| compound | case | method | remark | result |
|---|---|---|---|---|
| Pca2_1 ZrO$_{2}$ (100) slab in vacuum (6 cation layers) | polar along c, each face carrying 1 NH in place of 1 O per 26 Å² | r2SCAN+rVV10 | not checked against measurements | mean cation–O bond length for 4-coordinate O at the surface 2.22 Å; average net atomic charge (Bader) of surface oxygen with 4 cation neighbors -1.36 e |
| free-standing (100) slab of monoclinic (P21/c) Hf$_{0.5}$Zr$_{0.5}$O$_{2}$ with 6 cation layers | alternating Hf and Zr planes, 2 O adsorbed as peroxide on each surface per 27 Å² cell | r2SCAN+rVV10 | not checked against measurements | mean cation–O bond length for 4-coordinate O at the surface 2.19 Å; average net atomic charge (Bader) of surface oxygen with 4 cation neighbors -1.35 e; mean bond length of peroxide O bound to 1 cation (at the surface) 1.97 Å; mean Bader charge of peroxide O bound to 1 cation (at the surface) -0.59 e; mean bond length of peroxide O bound to 2 cations (at the surface) 2.15 Å; mean Bader charge of peroxide O bound to 2 cations (at the surface) -0.65 e |
| Pca2_1 HfO$_{2}$ (100) slab in vacuum (6 cation layers) | bulk P along [001], NH$_{3}$ surface density of 1 per 25 Å² on each of the two faces | r2SCAN+rVV10 | not checked against measurements; sensitive to the arrangement of H | mean d(M–O_4c) on the lower-E$_{vac}$ face 2.21 Å; average Bader charge of O bonded to 4 cations at the surface with the lower vacuum level -1.33 e |